Calculated properties

formula, theory, remark, κ_total(600 K) [W m⁻¹ K⁻¹]
"a-Ca-Ti-Zr-Ni (21 at.% Ti, 18 at.% Zr and 7 at.% Ni, balance Ca)", r²SCAN, a learned potential made the glass; the alloy has partly unmixed; this method failed its lab check, 9.64